Task: estimate the PBE0-D3(BJ) result for the gas-phase reaction SiFI3 → SiFI2 + I.
Answer: 298 K enthalpy of reaction 281.6 kJ mol⁻¹ and ΔS$_{rxn}$ (298 K, 1 bar) 150 J/(mol K)

Q: What does PBE0-D3(BJ)//ωB97X-D3(BJ) give for the gas-phase oxidative addition Ir(EtCp)(CO) + H2 → IrH2(EtCp)(CO) (remark: the same calculation in ωB97M-V missed its lab check on transition metals' reaction enthalpies; strong spin-orbit coupling is left out)?
A: The H(products) − H(reactants) at 298 K is -246.5 kJ mol⁻¹.

Q: What does ωB97M-V//ωB97X-D3(BJ) give for the gas-phase reaction between AlCl3 and SiH3 yielding AlCl2 and SiH3Cl by abstraction?
A: The H(products) − H(reactants) at 298 K is 27.7 kJ mol⁻¹, the reaction Gibbs energy Δ$_{r}$G at 100 °C and 1 bar is 23.9 kJ mol⁻¹, the reaction Gibbs energy Δ$_{r}$G at 200 °C and 1 bar is 23.0 kJ mol⁻¹, the reaction Gibbs energy Δ$_{r}$G at 300 °C and 1 bar is 22.2 kJ mol⁻¹ and the reaction Gibbs energy Δ$_{r}$G at 400 °C and 1 bar is 21.4 kJ mol⁻¹.

Task: estimate the PBE0-D3(BJ)//ωB97X-D3(BJ) result for the gas-phase oxidative addition Rh(CH2CHCH2)(CO) + Si2H6 → Rh(CH2CHCH2)(SiH3)2(CO) (remark: the same calculation in ωB97M-V missed its lab check on transition metals' reaction enthalpies; the bond is only partly broken in the product).
Answer: H(products) − H(reactants) at 298 K -176.6 kJ mol⁻¹

Q: What does PBE0-D3(BJ)//ωB97X-D3(BJ) give for the reaction of Rh(CH$_{2}$CHCH$_{2}$)(CO)$_{2}$ with Si$_{2}$H$_{6}$ to form Rh(SiH$_{3}$)(CO)$_{2}$ and SiH$_{3}$CH$_{2}$CHCH$_{2}$ in the gas phase (remark: not checked against measurements)?
A: The H(products) − H(reactants) at 298 K is 63.7 kJ mol⁻¹.

Q: What does optB88-vdW//PBE0-D3(BJ) give for the gas-phase reaction CH2CHNH2 → C2H2 + NH3 (remark: not checked against measurements)?
A: The 298 K enthalpy of reaction is 147.9 kJ mol⁻¹.

Q: What does r²SCAN-D4//PBE0-D3(BJ) give for the gas-phase reaction AlH2(OH) → AlH + H2O (remark: not checked against measurements)?
A: The molar enthalpy of reaction, Δ_rH_m, at 298 K is 274.9 kJ mol⁻¹.

Task: estimate the ωB97M-V//ωB97X-D3(BJ) result for the gas-phase oxidative addition Rh(C2H4)(acac) + SiH4 → RhH(C2H4)(SiH3)(acac) (acac: acetylacetonate) (remark: this method missed its lab check on transition metals' reaction enthalpies; the bond is only partly broken in the product).
Answer: H(products) − H(reactants) at 298 K -145.1 kJ mol⁻¹, reaction Gibbs energy Δ$_{r}$G at 100 °C and 1 bar -89.3 kJ mol⁻¹, reaction Gibbs energy Δ$_{r}$G at 200 °C and 1 bar -74.1 kJ mol⁻¹, reaction Gibbs energy Δ$_{r}$G at 300 °C and 1 bar -59.1 kJ mol⁻¹ and reaction Gibbs energy Δ$_{r}$G at 400 °C and 1 bar -44.3 kJ mol⁻¹

Task: estimate the PW6B95-D3(BJ)//ωB97X-D3(BJ) result for the gas-phase reaction HfCp2Cl2 + SiH3NHSiH3 → Hf(N(SiH3)2)Cp2Cl + HCl (second reactant: a molecular model of an imide bridge; surface modeled: silicon nitride) (remark: not checked against measurements).
Answer: H(products) − H(reactants) at 298 K 78.0 kJ mol⁻¹

Task: estimate the CCSD(T)//PBE0-D3(BJ) result for the gas-phase reaction Ge(iBu)Cl3 → GeHCl3 + Me2C=CH2 (remark: not checked against measurements).
Answer: molar enthalpy of reaction, Δ_rH_m, at 298 K 124.4 kJ mol⁻¹

Q: What does PBE0-D3(BJ) give for the gas-phase reaction BMe3 + NH3 → BMe2(NH2) + CH4 (remark: not checked against measurements)?
A: The molar enthalpy of reaction, Δ_rH_m, at 298 K is -125.4 kJ mol⁻¹ and the ΔS$_{rxn}$ at 298 K and 1 bar is -22 J/(mol K).

Task: estimate the r²SCAN-D4//PBE0-D3(BJ) result for the gas-phase reaction WOI → WO + I (remark: not checked against measurements; spin-orbit coupling is treated only roughly; a ground state's spin is unsure).
Answer: 298 K enthalpy of reaction 345.4 kJ mol⁻¹

Task: estimate the RPBE//PBE0-D3(BJ) result for the gas-phase reaction CH2C(NH2)NH2 → CHCNH2 + NH3 (remark: not checked against measurements).
Answer: 298 K enthalpy of reaction 144.0 kJ mol⁻¹

Task: estimate the RPBE//PBE0-D3(BJ) result for the gas-phase reaction CH3C(NH)NH2 → NH2CNH + CH3 (remark: not checked against measurements).
Answer: 298 K enthalpy of reaction 330.4 kJ mol⁻¹

Task: estimate the ωB97M-V//PBE0-D3(BJ) result for the gas-phase reaction SiEt4 + H2S → SiEt3(SH) + C2H6 (remark: not checked against measurements).
Answer: molar enthalpy of reaction, Δ_rH_m, at 298 K -69.6 kJ mol⁻¹, free energy change ΔG for the reaction at 298 K, 1 bar -73 kJ mol⁻¹, free energy change ΔG for the reaction at 500 K, 1 bar -76 kJ mol⁻¹ and free energy change ΔG for the reaction at 700 K, 1 bar -79 kJ mol⁻¹

Task: estimate the ωB97M(2)//PBE0-D3(BJ) result for the gas-phase reaction Al(CH3CH(CH2)CH3)Br2 → Al(CH3CH(CH2)CH3)Br + Br (remark: not checked against measurements).
Answer: 298 K enthalpy of reaction 426.5 kJ mol⁻¹

Q: What does r²SCAN-D4//PBE0-D3(BJ) give for the gas-phase reaction MoOCl2 → MoOCl + Cl?
A: The 298 K enthalpy of reaction is 434.0 kJ mol⁻¹.

Q: What does ωB97M-V//PBE0-D3(BJ) give for the gas-phase reaction TiCp2Et2 → TiCp2HEt + C2H4 (remark: not checked against measurements)?
A: The molar enthalpy of reaction, Δ_rH_m, at 298 K is 90.6 kJ mol⁻¹, the free energy change ΔG for the reaction at 298 K, 1 bar is 39 kJ mol⁻¹, the free energy change ΔG for the reaction at 500 K, 1 bar is 4 kJ mol⁻¹ and the free energy change ΔG for the reaction at 700 K, 1 bar is -29 kJ mol⁻¹.

Task: estimate the CCSD(T)//PBE0-D3(BJ) result for the gas-phase reaction Ni(MeCp)2 + H2O → Ni(MeCp)(OH) + MeCpH (remark: not checked against measurements; the program warned about an electronic state).
Answer: molar enthalpy of reaction, Δ_rH_m, at 298 K 123.4 kJ mol⁻¹

Task: estimate the ωB97M(2)//PBE0-D3(BJ) result for the gas-phase reaction Hdmap → CH3CHCHN(CH3)CH3 + H2O (Hdmap: 1-dimethylamino-2-propanol) (remark: not checked against measurements).
Answer: 298 K enthalpy of reaction 43.3 kJ mol⁻¹

Task: estimate the ωB97M-V//PBE0-D3(BJ) result for the gas-phase reaction IrCp(chd) + H2 → IrH(chd) + CpH (chd: 1,3-cyclohexadiene) (remark: not checked against measurements).
Answer: molar enthalpy of reaction, Δ_rH_m, at 298 K 250.7 kJ mol⁻¹, free energy change ΔG for the reaction at 298 K, 1 bar 228 kJ mol⁻¹, free energy change ΔG for the reaction at 500 K, 1 bar 213 kJ mol⁻¹ and free energy change ΔG for the reaction at 700 K, 1 bar 198 kJ mol⁻¹

Task: estimate the PW6B95-D3(BJ)//ωB97X-D3(BJ) result for the gas-phase abstraction SiH2Cl2 + CF3 → SiHCl2 + CHF3.
Answer: H(products) − H(reactants) at 298 K -60.3 kJ mol⁻¹

Q: What does ωB97M-V//PBE0-D3(BJ) give for the gas-phase reaction CH3CH2CHCH2 → CH3CHCHCH2 + H (remark: not checked against measurements)?
A: The 298 K enthalpy of reaction is 350.2 kJ mol⁻¹.

Task: estimate the ωB97M(2)//PBE0-D3(BJ) result for the gas-phase reaction Ir(acac)(cod) → Ir(cod) + acac (acac: acetylacetonate, cod: 1,5-cyclooctadiene) (remark: not checked against measurements).
Answer: 298 K enthalpy of reaction 514.8 kJ mol⁻¹

Q: What does ωB97M-V//PBE0-D3(BJ) in PySCF give for the gas-phase reaction Ba(OtBu)2 → Ba(OH)(OtBu) + Me2C=CH2 (remark: not checked against measurements)?
A: The molar enthalpy of reaction, Δ_rH_m, at 298 K is 64.4 kJ mol⁻¹.

Q: What does CCSD(T)//PBE0-D3(BJ) give for the gas-phase reaction Ir(acac)(cod) → Ir(acac) + cod (acac: acetylacetonate, cod: 1,5-cyclooctadiene) (remark: not checked against measurements)?
A: The 298 K enthalpy of reaction is 496.1 kJ mol⁻¹.

Q: What does rev-vdW-DF2//PBE0-D3(BJ) give for the gas-phase reaction Al(C2H5)2(CH3) → Al(C2H5)(CH2)(CH3) + CH3 (remark: not checked against measurements)?
A: The 298 K enthalpy of reaction is 339.3 kJ mol⁻¹.

Q: What does optB88-vdW//PBE0-D3(BJ) give for the gas-phase reaction MoO2Br → MoO2 + Br (remark: not checked against measurements)?
A: The 298 K enthalpy of reaction is 386.8 kJ mol⁻¹.

Q: What does CCSD(T)//PBE0-D3(BJ) give for the gas-phase reaction cyclo[CH(SiCl3)CHCHCHCH] → cyclo[C(SiCl2)CHCHCHCH] + HCl (remark: not checked against measurements)?
A: The 298 K enthalpy of reaction is 294.9 kJ mol⁻¹.

Task: estimate the CCSD(T)//PBE0-D3(BJ) result for the gas-phase reaction SnI4 + HF → SnFI3 + HI (remark: not checked against measurements).
Answer: molar enthalpy of reaction, Δ_rH_m, at 298 K 59.1 kJ mol⁻¹

Task: estimate the ωB97M-V//ωB97X-D3(BJ) result for the gas-phase addition MoO2F2 + H2 → MoH(O)(OH)F2 (remark: not checked against measurements).
Answer: H(products) − H(reactants) at 298 K 45.0 kJ mol⁻¹, reaction Gibbs energy Δ$_{r}$G at 100 °C and 1 bar 84.0 kJ mol⁻¹, reaction Gibbs energy Δ$_{r}$G at 200 °C and 1 bar 94.7 kJ mol⁻¹, reaction Gibbs energy Δ$_{r}$G at 300 °C and 1 bar 105.5 kJ mol⁻¹ and reaction Gibbs energy Δ$_{r}$G at 400 °C and 1 bar 116.2 kJ mol⁻¹

Task: estimate the optB88-vdW//PBE0-D3(BJ) result for the gas-phase reaction Ti(N(CH3)2)4 → TiH(N(CH3)2)3 + CH3NCH2 (remark: not checked against measurements).
Answer: 298 K enthalpy of reaction 187.4 kJ mol⁻¹